DFT results

## Ca2CuGa3 in Cm, monoclinic
DFT (r2SCAN) results
Fermi-level DOS projected onto Ca 3d orbitals (per eV per Ca atom): 0.45
Fermi-level DOS projected onto Cu 3d orbitals (per eV per Cu atom): 0.12
Fermi-level DOS projected onto Ga 4s orbitals (per eV per Ga atom): 0.035
Fermi-level DOS projected onto Ga 4p orbitals (per eV per Ga atom): 0.51

## Ba2LaFe3O8 in P4/mmm, tetragonal
r2SCAN+U results
electron density-of-states effective mass: 2.4 m₀
effective density of states in the conduction band at 300 K: 9.2e+19 cm^-3
energy of the next same-spin conduction band above the lowest conduction band: 0.38 eV
effective mass of holes: 0.72 m₀
m_h* (DOS): 2.3 m₀
effective valence band density of states (300 K): 8.7e+19 cm^-3

## La11Co4In9 in P2/m
DFT (r2SCAN) results
5d orbital population per La atom (occupied states): 2.3
occupied La 5d band center relative to the Fermi level: -1.81 eV
4f orbital population per La atom (occupied states): 0.2
occupied La 4f band center relative to the Fermi level: -1.11 eV
3d orbital population per Co atom (occupied states): 7.8
occupied Co 3d band center relative to the Fermi level: -2.01 eV

## Sr2AuSb in Fm-3m, cubic
r2SCAN with spin–orbit coupling results
SOC-induced valence-band spin splitting: 0.00 meV
linear-in-k valence-band spin-splitting parameter: 0.00 eV Å
spin-orbit-induced spin splitting in the conduction band: 0.00 meV
conduction-band spin-splitting coefficient α: 0.00 eV Å

## TaVSe3 in C2/m, monoclinic
r2SCAN+rVV10 results
modulus of rigidity: 29.8 GPa
tensile modulus: 74.2 GPa
Poisson coefficient: 0.24
density: 7.41 g/cm³
bulk modulus (K): 35.2 GPa
universal anisotropy: 9.7

## ordered ZrTe0.5S1.5 in C2/m, monoclinic
r2SCAN+rVV10 results
conduction-band effective mass at 2° from the c axis: 0.45 m₀
electron effective mass along [010]: 0.93 m₀
electron eff. mass (2° off the (100) normal): 2.3 m₀

## Mg2Pd3Sn in R-3m
DFT (r2SCAN) results
volume: 18.1 A^3/atom

## YCuZn2 in Cmcm, orthorhombic
DFT (r2SCAN) results
ħω_p (intraband, unscreened): 4.43 eV
lowest of the three principal unscreened plasma energies: 3.87 eV
lowest plasmon frequency: 12.99 eV
LSPR quality factor −ε′/ε″ (λ = 633 nm): 0.12
solar absorptance α_s (opaque): 38 %
visible light transmittance of a 10 nm film: 21 %